When the band of the rock of CH3 bonded to N (the higher in wavenumber of 2 such; one mode per cell) at the reacting site after the step O-HfCl3* + Me2NNH2 → O-HfCl2(NHNMe2)* + HCl (earlier: HfCl4 binds at O-H and loses Cl as HCl) on α-cristobalite SiO2(101) surface with 4.9 single silanol groups per nm² (1.6 nm² per periodic cell) is calculated with rev-vdW-DF2 (remark: not checked against measurements; the product may have lower forms), the out-of-plane IR intensity per cell is 2.0 km/mol.